Simulation summary

Formula & Symmetry & Functional & Energy of formation [eV/atom] \\
\hline
ZnY$_2$GeO$_6$ & No. 88 & DFT-r2SCAN & -2.84 \\